vdW-DF2 run on tetragonal CuMg4Pd5 in No. 123, Au_Pd center (next to 4 Cu, 4 Mg and 6 Pd), 1 of 20 replaced finished: mean density of states in a window of roughly ±0.4 eV centred on EF = 0.331 states/eV per atom
r²SCAN run on orthorhombic InSn3Ti12 in No. 47 finished: mean density of states in a window of roughly ±0.4 eV centred on EF = 1.414 states/eV per atom
WC run on Pt2AuCu in P63/mmc finished: mean density of states in a window of roughly ±0.4 eV centred on EF = 0.657 states/eV per atom
rVV10 run on hexagonal Mo3S6Se2Ta in No. 187, I_Se center, 1 of 8 replaced finished: mean density of states in a window of roughly ±0.4 eV centred on EF = 0.196 states/eV per atom